Calculated properties

Task: estimate the WC result for In3Al2N4As in Imm2 (+0.8% biaxial strain in the (001) plane).
Answer: electronic density of states near the Fermi level (within about 0.2 eV) 0.084 states/eV per atom